{"compound": "IGZO", "space_group": "P2/m, monoclinic", "system": "Se substituting for O, cation-ordered model, O sublattice site surrounded by 1 Ga + 3 In at 2.15 Å on average, spin moment 1 μB at charge +1 and 0 μB at charge 0, higher-energy local minimum at charge +1", "method": "HISS", "remark": "one charge is never the lowest (negative U)", "offset ΔQ of the potential energy curve minima for charge states +1 and 0 [amu^½ Å]": 3.00, "ΔR_max between charge states +1 and 0 [Å]": 0.23}
{"compound": "dissociation of SiHOC(CF3)(CHC(CF3)(O))* into hfac* and SiH* on the Ir(111) surface", "system": "hfac: hexafluoroacetylacetonate", "method": "harmonic transition-state theory on RPBE//rev-vdW-DF2", "log₁₀ of the forward rate constant kf (s⁻¹) at 200 °C": 9.8, "log₁₀ of the forward rate constant kf (s⁻¹) at 300 °C": 10.4, "log₁₀ of the forward rate constant kf (s⁻¹) at 400 °C": 10.9, "300 °C reverse rate constant per site at unit coverages, log10(k/s⁻¹)": 11.3}
{"compound": "the reaction 1/2 [Al(CH3)2Cl]2(g) + 1/3 [CuCl]3(g) → Cu(s) + Al(CH3)Cl2(g) + CH3(g)", "method": "optB88-vdW//rev-vdW-DF2", "remark": "this method missed its lab check, putting depositions too far uphill", "reaction energy (electronic) [eV]": 1.19, "Gibbs free energy change at 200 °C for gaseous reactants and products each at 1 bar [eV]": 0.25, "Gibbs free energy change at 300 °C for gaseous reactants and products each at 1 bar [eV]": 0.07, "Gibbs free energy change at 400 °C for gaseous reactants and products each at 1 bar [eV]": -0.10}
{"compound": "Σ57 (445)[1-10] symmetric tilt grain boundary in CsCl-type NiAl", "method": "PBEsol + Landauer transport", "remark": "the same calculation in r2SCAN missed its lab check on pure metals' clean boundaries", "resistance–area product (RA) [fΩ m²]": 0.634, "electron reflection coefficient R (mean) [%]": 40.6, "specific Landauer conductance (per unit area) [×10¹⁵ S/m²]": 0.6407}
{"compound": "bare Mo(110)", "system": "C atom (in C3H9Si; bonded to 3 H and Si, and to Mo of the surface; one of 2 alike) of the adsorbed product of the step SiMe3(NMe2) → SiMe3* + NMe2*, coverage 0.89 per nm²", "method": "RPBE ΔSCF on r²SCAN+rVV10 geometries", "remark": "its lab check passed, but had no case like this; the product may have lower forms", "C 1s core-electron binding energy (CEBE) from EF on a scale anchored to one measured line [eV]": 284.04}
{"compound": "bare (-111) surface of the monoclinic polymorph of HfO2", "system": "ordered monolayer of the phosphonic acid C4H11O3P (R-PO(OH)2 → RPO3H* + H*, R = butyl, H* on a surface anion)", "method": "r²SCAN+rVV10 on rev-vdW-DF2 geometries", "remark": "not checked against measurements; a small difference, which magnifies errors; at one density or more, a proton has passed between the heads, so the equation gives their average form; at one density or more, protons moved, so the layer isn't quite the equation's product", "grafting energy per additional molecule between grafting densities of 2.29 and 4.58 nm⁻² (negative = favourable) [eV]": -2.3}
{"compound": "SiI3OC(CH3)(CHC(CH3)(O))* → acac* + SiI3* on the Ru/Si-terminated (110) surface of CsCl-type RuSi", "system": "acac: acetylacetonate", "method": "RPBE//rev-vdW-DF2", "remark": "not checked against measurements; a lower, chelated state may have been missed", "ΔE_rxn (species adsorbed separately) [eV]": -1.42}
{"compound": "fcc gold", "system": "Zn at a substitutional site", "method": "r²SCAN", "remark": "the same calculation in PBEsol missed its lab check", "relaxation volume ΔV_rel [Å^3]": -3.2, "slope of the defect formation energy versus biaxial strain in the (111) plane (tensile positive) [meV/%]": 17, "strain coefficient of the formation energy for uniaxial stress along [100], tension positive [meV/%]": 2}
{"compound": "gaseous CF3CH=CHCF3", "system": "name: (E)-1,1,1,4,4,4-hexafluoro-2-butene", "method": "ωB97M-V//ωB97X-D3(BJ)", "energy of the optimised cation relative to the vertically ionised molecule [eV]": -0.43}
{"compound": "antipolar Pbca-HfO2 with 6.25% of the host cations replaced by aluminum and 6.25% by tantalum", "system": "zero stress, one Hf28Al2Ta2O64 special quasirandom structure (SQS)", "method": "PBEsol", "remark": "not checked against measurements", "smallest of the three pseudocubic lattice parameters [Å]": 4.960, "pseudocubic lattice parameter bpc, with apc ≤ bpc ≤ cpc [Å]": 5.022, "pseudocubic long-axis length [Å]": 5.189}
{"compound": "GaCl2(H2O)-PH2 + H2O2 reaction in water (Ga–P bond oxidation, cluster model of GaP)", "system": "stepwise oxidative pathway, 1 M etchant, 3 added explicit waters", "method": "PBE0-D3(BJ)/SMD//B3LYP-D4", "remark": "this method missed its lab check; includes the metal's uptake of water; the metal may hold too few waters", "ΔG_TS4 relative to the sum of the isolated reactants (Ga-P scission, T = 25 °C) [kJ mol⁻¹]": -296.4, "G(product complex) − G(separated reactants) at 25 °C [kJ mol⁻¹]": -333.5}
{"compound": "amorphous SiO2 with 4.1×10¹⁴ OH/cm²", "system": "reaction O-[C5H13O2Si]* + MoOCl4 → O-MoCl4(O[C5H13O2Si])* at a full inhibitor layer of trimethoxy(propyl)silane (bound by Si(nPr)(OMe)3 + H* → SiC5H13O2* + CH4O; 2.8 per nm²), less one molecule per cell,, surface cell area 1.45 nm²", "method": "rev-vdW-DF2//r²SCAN+rVV10", "remark": "not checked against measurements; an unconfirmed saddle; one patch of a glass that a learned potential made; the slab has a lower form", "transition-state energy relative to the separated reactants [eV]": 1.65, "activation barrier relative to the adsorbed state [eV]": 2.51}
{"compound": "amorphous Si3N4, surface groups: 4.3 NH2/nm² + 4.3 NH/nm²", "system": "HCOOH adsorbed, surface cell area 1.16 nm²", "method": "ωB97M-V//r²SCAN+rVV10", "remark": "not checked against measurements; one patch of a glass that a learned potential made; the slab has a lower form", "non-dissociative adsorption energy (negative if bound) [eV]": -0.91}
{"compound": "amorphous ternary oxide containing indium and gallium in a mole ratio of 1 to 1", "system": "O atom (bonded to 1 In and 2 Ga; 3.85 Å from the defect) at interstitial H (charge -1; as a hydroxyl; nearest metals In at 2.4 Å, In at 2.5 Å, Ga at 2.8 Å, In at 2.9 Å and In at 3.0 Å)", "method": "HSE06 on r²SCAN geometries", "remark": "such values missed their lab check; a learned potential made the glass; it may ionize in a larger cell; metals trap two of the electrons, and in HSE06 such forms are almost never as stable as charge +1; includes a lasting rearrangement of the glass", "electric quadrupole coupling constant C_Q of the O-17 nucleus [MHz]": 4.20}
{"compound": "cell of 16 MgO formula units in the NaCl structure with 12 Be substituting for Mg", "system": "lowest-energy config. found, stress σ = 0, s.g. I4132", "method": "PBEsol", "remark": "not checked against measurements; the rock-salt cell is probably only metastable; the structure is a saddle, not a minimum; a negative frequency is imaginary", "frequency of the lowest optical mode at Γ in the 32-atom cell without LO-TO splitting [cm-1]": -253, "highest Γ-point optical phonon frequency (32-atom cell, without LO-TO splitting) [cm-1]": 807}
{"compound": "Cu2O(100) with bridging OH at an areal density of 5.6/nm², standing in for copper's native oxide", "system": "reaction Ru(EtCp)2 → C14H17Ru* + H* (by C-H scission; Ru(EtCp)2 = bis(ethylcyclopentadienyl)ruthenium) at a full inhibitor layer of butylphosphonic acid (bound by BuPO3H2 + OH* → PC4H10O3* + H2O; 5.6 per nm²), less one molecule per cell,, 1.43 nm² periodic slab, gas held at 10 Pa", "method": "transition-state theory on HSE06-D3(BJ)//r²SCAN+rVV10", "remark": "not checked against measurements; a surface atom is drawn up, over an unknown barrier; from a constrained structure, not a true saddle; the final products' energy is unknown; the reference layer relaxed to a lower form; with estimated vibrations", "log10 of the net rate per site in s⁻¹ at 150 °C, for this reaction in the absence of competing ones": -35.6, "log10 of the net rate per site in s⁻¹ at 250 °C, for this reaction in the absence of competing ones": -28.9, "log10 of the net rate per site in s⁻¹ at 350 °C, for this reaction in the absence of competing ones": -24.3}
{"compound": "gaseous CFCl3", "system": "name: trichlorofluoromethane", "method": "r²SCAN-D4//ωB97X-D3(BJ)", "remark": "this method's mean absolute error is over its lab check's limit", "VIE [eV]": 11.07}
{"compound": "amorphous In-Ga-Zn oxide (In:Ga:Zn = 3:1:2)", "system": "In atom (bonded to 6 O; 3.40 Å from the defect) at an O vacancy (charge 0; the missing O was bonded to 2 In and 1 Ga; nearest metals In at 1.5 Å, In at 1.6 Å, Ga at 2.9 Å, Ga at 3.1 Å and In at 3.4 Å)", "method": "HSE06 on r²SCAN geometries", "remark": "such values missed their lab check, which had only other elements; a learned potential made the glass; it may ionize in a larger cell; includes a lasting rearrangement of the glass", "¹¹⁵In C_Q [MHz]": 239}
{"compound": "gas-phase reaction GaF3(py) → GaF3 + pyridine", "system": "py: pyridine", "method": "a collision-limit estimate on r²SCAN-D4//PBE0-D3(BJ)", "remark": "not checked against measurements", "common logarithm of an upper bound on the high-pressure-limit rate constant in s⁻¹ at 200 °C": -1.0, "common logarithm of an upper bound on the high-pressure-limit rate constant in s⁻¹ at 300 °C": 2.2, "common logarithm of an upper bound on the high-pressure-limit rate constant in s⁻¹ at 400 °C": 4.5}
{"compound": "MgO", "space_group": "Fm-3m", "system": "recoiling Mg atom, bonded to 6 O, 184-atom cell at 0 K, kicked along [-0.03 0.87 1], 41° from pointing at a bonded neighbour, on a line that passes 0.2 Å from the Mg atom 3.0 Å ahead, one trajectory after a recoil of 39.1 eV", "method": "r²SCAN", "remark": "not checked against measurements", "highest potential energy of any trajectory frame, referenced to the ideal crystal [eV]": 24.55}
{"compound": "an adlayer of OH on Rh(111)", "system": "1.01 nm² cell", "method": "rev-vdW-DF2", "work function at an adsorbate density of 11.9 nm⁻² [eV]": 5.45, "mean Bader charge per adsorbate at 11.9 per nm² [e]": -0.39, "work function at an adsorbate density of 13.9 nm⁻² [eV]": 5.66, "mean Bader charge per adsorbate at 13.9 per nm² [e]": -0.38, "work function at an adsorbate density of 15.9 nm⁻² [eV]": 6.25, "mean Bader charge per adsorbate at 15.9 per nm² [e]": -0.30}
{"compound": "amorphous ternary oxide containing indium and gallium in a mole ratio of 1 to 5", "system": "In atom (bonded to 5 O at 2.09 to 2.16 Å), melt-quench model no. 2, without defects", "method": "r²SCAN with semicore states", "remark": "such values missed their lab check, which had only other elements; a learned potential made the glass", "¹¹⁵In C_Q [MHz]": 164}
{"compound": "gas-phase negative ion formation via e⁻ + TiF2Cl → TiF2 + Cl⁻", "method": "B2GP-PLYP-D3(BJ)//ωB97X-D3(BJ)", "remark": "not checked against measurements", "thermodynamic threshold energy at 0 K [eV]": 1.25}
{"compound": "diamond cubic silicon", "space_group": "Fd-3m, cubic", "system": "B at a substitutional site complexed with Te at a substitutional site, charge-state-specific ground-state geometry", "method": "HSE06", "remark": "a charge isn't stable at this strain", "defect level (+1/0) above Ev with -2% biaxial strain in the (001) plane, in the energetically preferred orientation [eV]": 0.892, "defect level (+1/0) above Ev with +2% biaxial strain in the (001) plane, in the energetically preferred orientation [eV]": 0.853}
{"compound": "CO(ad) → C(ad) + O(ad) on Ru(0001) (CO precoverage: 9.8 nm⁻²)", "system": "supercell area of 1.02 nm²", "method": "optB88-vdW//rev-vdW-DF2", "remark": "the same calculation in rev-vdW-DF2 missed its lab check on clean surfaces' barriers", "forward barrier Ea,fwd, referenced to the adsorbed reactant [eV]": 2.54, "reverse activation energy relative to the separately adsorbed products [eV]": 2.03, "transition-state energy relative to the gas-phase reactant [eV]": 0.88, "transition-state energy relative to that on the clean surface, both referenced to the gas phase [eV]": 0.74}
{"compound": "the gas-phase reaction NH3 + cyclo[CH2SiH2CH2SiH2] → CH3SiH2CH2SiH2NH2", "system": "second reactant: a molecular model of a carbosilane ring of two Si; surface modeled: a low-k organosilicate", "method": "CCSD(T)//ωB97X-D3(BJ)", "remark": "not checked against measurements", "activation enthalpy at 298 K relative to the separated reactants on the singlet surface [kJ mol⁻¹]": 133.9}
{"compound": "gaseous BHFCl", "system": "name: chlorofluoroborane", "method": "r²SCAN-D4//ωB97X-D3(BJ)", "adiabatic ionisation potential (AIP) [eV]": 11.64}
{"compound": "amorphous WO3 with 4.1 OH per nm² (a model of tungsten's native oxide)", "system": "MoCl5 adsorbed on a full inhibitor layer of (dimethylamino)trimethylsilane (bound by SiMe3(NMe2) + H* → SiC3H9* + C2H7N; 2.7 per nm²), less one molecule per cell,, 1.46 nm² cell, gas at 10 Pa", "method": "transition-state theory on r²SCAN+rVV10", "remark": "not checked against measurements; one patch of a glass that a learned potential made; with estimated vibrations", "log10 θeq of the intact molecule at 400 °C, neglecting reactions": -7.3}
{"compound": "oxygen vacancy near the a-HfO2/a-SiO2 interface", "system": "2.7 Å into the amorphous HfO2 from interface 1, total charge 0, reaction: the O vacancy + H2 → 2 H on its cations", "method": "r²SCAN", "remark": "one path at one site in one model; only H's modes are counted, with one too many at the saddle; not checked against measurements", "zero-point energy correction to the forward activation energy, with hydrogen [eV]": -0.051, "ZPE correction to the forward barrier (D) [eV]": -0.036, "zero-point contribution to the barrier of the back reaction with hydrogen [eV]": -0.038, "zero-point energy correction to the reverse barrier for deuterium [eV]": -0.027, "reaction ZPE change, products minus reactants, with ¹H [eV]": -0.013, "ZPE(final state) − ZPE(initial state), D isotope [eV]": -0.009}
{"compound": "an O vacancy with added 2 F near the interface of amorphous HfO2 on amorphous InGaZn4O7", "system": "1.0 Å into the amorphous HfO2 from interface 1", "method": "HISS", "remark": "one site in one model; not checked against measurements", "total detachment energy of 2 F to free atoms at unchanged charge state 0 [eV]": 11.46}
{"compound": "gaseous MoCp⁺", "system": "triplet, cation of: (cyclopentadienyl)molybdenum", "method": "PBE0-D3(BJ)//ωB97X-D3(BJ)", "relative electronic energy of the quintet state (triplet = 0) [eV]": 0.17}
{"compound": "rhombohedral BTO", "space_group": "R3m, rhombohedral", "system": "C interstitial defect, atoms exchanged with reservoirs of the pure elements", "method": "rev-vdW-DF2 with HSE06 band edges", "remark": "a lower state may be missing; not checked against measurements", "formation energy (EF = Eg/2) [eV]": 2.05, "stable charge state q at midgap EF [e]": 4}